| Formula | Case | Theory | Remark | Initial-state O 1s core-level shift (CLS) from the mean O binding energy in the defect-free film [eV] | Initial-state contribution to the O 1s binding energy shift, referenced to the same atom with no defect present [eV] |
|---|---|---|---|---|---|
| a-InGaZnO<sub>4</sub> (cooling rate 270 K/ps) | O atom (bonded to 2 In and 1 Ga; 3.76 Å from the defect) at an O vacancy (charge +2; the missing O was bonded to 2 In, 1 Ga and 1 Zn; nearest metals In at 2.3 Å, Zn at 2.5 Å, In at 3.0 Å, Ga at 3.3 Å and Ga at 3.4 Å) | DFT-r2SCAN | not checked against measurements; a learned potential made the glass; includes a lasting rearrangement of the glass; without the cell's charged background, about 0.2 eV higher per unit of positive charge; with the core hole its sign may differ | -0.22 | 0.15 |